Calculated properties

With PBE, we obtain for a (101̄0) slab of Co₂NiSi₆ in P3̄m1, No. 164 (13.1-Å-thick slab) an average nearest-neighbor distance ⟨d_NN⟩ of 2.296 Å, a film thickness (nucleus to nucleus) of 11.92 Å and a shortest nearest-neighbor distance of 2.267 Å.

With PBE, we obtain for the (100) surface of α-cristobalite-like CO2 in P41212 (8.2 Å film) an average nearest-neighbor distance ⟨d_NN⟩ of 1.314 Å, a film thickness (nucleus to nucleus) of 9.133 Å and a shortest nearest-neighbor distance of 1.190 Å.

With r2SCAN, we obtain for a (010) slab of sinoite (disilicon dinitride oxide) (11.1-Å-thick slab) an average nearest-neighbor distance ⟨d_NN⟩ of 1.646 Å, a film thickness (nucleus to nucleus) of 9.680 Å and a shortest nearest-neighbor distance of 1.599 Å.

With PBEsol, we obtain for a (100) slab of titanium dioxide(B) in C2/m, No. 12 (11.7-Å-thick slab) an average nearest-neighbor distance ⟨d_NN⟩ of 1.838 Å, a film thickness (nucleus to nucleus) of 10.10 Å and a shortest nearest-neighbor distance of 1.727 Å.

With PBEsol, we obtain for a (0001) slab of A-type cerium(III) oxide (11.9-Å-thick slab) an average nearest-neighbor distance ⟨d_NN⟩ of 2.356 Å, a film thickness (nucleus to nucleus) of 10.17 Å and a shortest nearest-neighbor distance of 2.291 Å.

With LDA, we obtain for a (111) slab of iron in Im3̄m, No. 229 (12.7-Å-thick slab) an average nearest-neighbor distance ⟨d_NN⟩ of 2.307 Å, a film thickness (nucleus to nucleus) of 11.54 Å and a shortest nearest-neighbor distance of 2.241 Å.

Calculations on a (112̄0) slab of In₂GaAs₃ in P3m1, No. 156 (8.5-Å-thick slab) with PBE yield an average nearest-neighbor distance ⟨d_NN⟩ of 2.569 Å, a film thickness (nucleus to nucleus) of 7.170 Å and a shortest nearest-neighbor distance of 2.473 Å.

With PBEsol, we obtain for the (110) surface of FeCoO2 in P4/mmm (4.2 Å film) (remark: not the ground state) an average nearest-neighbor distance ⟨d_NN⟩ of 2.038 Å, a film thickness (nucleus to nucleus) of 2.356 Å and a shortest nearest-neighbor distance of 2.017 Å.

Calculations on the (11-20) surface of TiSiC2 in P3m1 (4.8 Å film) with PBE yield an average nearest-neighbor distance ⟨d_NN⟩ of 1.890 Å, a film thickness (nucleus to nucleus) of 3.421 Å and a shortest nearest-neighbor distance of 1.795 Å.

With PBEsol, we obtain for the (11-20) surface of In2PSb in R-3m (5.9 Å film) an average nearest-neighbor distance ⟨d_NN⟩ of 2.713 Å, a film thickness (nucleus to nucleus) of 4.114 Å and a shortest nearest-neighbor distance of 2.599 Å.

With r2SCAN, we obtain for a (010) slab of monoclinic Ba₂BiTaO₆ (9.1-Å-thick slab) an average nearest-neighbor distance ⟨d_NN⟩ of 2.143 Å, a film thickness (nucleus to nucleus) of 8.465 Å and a shortest nearest-neighbor distance of 1.872 Å.

With PBE, we obtain for a (101̄0)-oriented film of zinc selenide (around 10 angstroms thick, outermost selenium swapped out for oxygen) an average nearest-neighbor distance ⟨d_NN⟩ of 2.221 Å, a distance between the outermost atomic planes of 6.677 Å and a substituent–host NN distance in the slab of 1.883 Å.

With PBE, we obtain for a (001) slab of Ti₃CN₂ in Immm, No. 71 (9.1-Å-thick slab) an average nearest-neighbor distance ⟨d_NN⟩ of 2.069 Å, a film thickness (nucleus to nucleus) of 7.465 Å and a shortest nearest-neighbor distance of 2.022 Å.

Calculations on a (010) slab of TaNbP₂ in Imm2, No. 44 (5.0-Å-thick slab) with r2SCAN yield an average nearest-neighbor distance ⟨d_NN⟩ of 2.453 Å, a film thickness (nucleus to nucleus) of 3.354 Å and a shortest nearest-neighbor distance of 2.361 Å.

With r2SCAN, we obtain for a (0001) slab of ecandrewsite (zinc metatitanate) (9.2-Å-thick slab) an average nearest-neighbor distance ⟨d_NN⟩ of 1.886 Å, a film thickness (nucleus to nucleus) of 7.291 Å and a shortest nearest-neighbor distance of 1.849 Å.

With PBEsol, we obtain for a (112̄0) slab of theta-tantalum nitride in P6̄m2, No. 187 (10.2-Å-thick slab) an average nearest-neighbor distance ⟨d_NN⟩ of 2.155 Å, a film thickness (nucleus to nucleus) of 8.601 Å and a shortest nearest-neighbor distance of 2.051 Å.

With PBEsol, we obtain for a (101) slab of γ-stannous fluoride (8.6-Å-thick slab) (remark: doubtful) an average nearest-neighbor distance ⟨d_NN⟩ of 2.114 Å and a shortest nearest-neighbor distance of 2.082 Å.

Calculations on a (112̄0) slab of cesium hexafluorostannate in P3̄m1, No. 164 (6.3-Å-thick slab) with PBEsol yield an average nearest-neighbor distance ⟨d_NN⟩ of 2.169 Å, a film thickness (nucleus to nucleus) of 5.310 Å and a shortest nearest-neighbor distance of 1.948 Å.

With PBE, we obtain for a (001)-oriented film of niobium carbide (around 11 angstroms thick, outermost niobium swapped out for molybdenum) an average nearest-neighbor distance ⟨d_NN⟩ of 2.164 Å, a distance between the outermost atomic planes of 9.049 Å and a substituent–host NN distance in the slab of 2.044 Å.

Calculations on a (001) slab of AuGa in Pnma, No. 62 (6.5-Å-thick slab) with PBE yield an average nearest-neighbor distance ⟨d_NN⟩ of 2.628 Å, a film thickness (nucleus to nucleus) of 5.108 Å and a shortest nearest-neighbor distance of 2.621 Å.

With PBEsol, we obtain for a (100) slab of Zr₂Co₂In in P4/mbm, No. 127 (7.1-Å-thick slab) an average nearest-neighbor distance ⟨d_NN⟩ of 2.565 Å, a film thickness (nucleus to nucleus) of 5.601 Å and a shortest nearest-neighbor distance of 2.493 Å.

With PBEsol, we obtain for a (001) slab of B1 scandium nitride (11.2-Å-thick slab) an average nearest-neighbor distance ⟨d_NN⟩ of 2.188 Å, a film thickness (nucleus to nucleus) of 8.847 Å and a shortest nearest-neighbor distance of 2.166 Å.

With PBEsol, we obtain for the (10-10) surface of LuF3 in P-3m1 (13.2 Å film) an average nearest-neighbor distance ⟨d_NN⟩ of 2.137 Å, a film thickness (nucleus to nucleus) of 11.98 Å and a shortest nearest-neighbor distance of 2.095 Å.

Calculations on the (100) surface of Mn2SiGe in P21 (13.9 Å film) with PBE yield an average nearest-neighbor distance ⟨d_NN⟩ of 2.358 Å, a film thickness (nucleus to nucleus) of 12.65 Å and a shortest nearest-neighbor distance of 2.302 Å.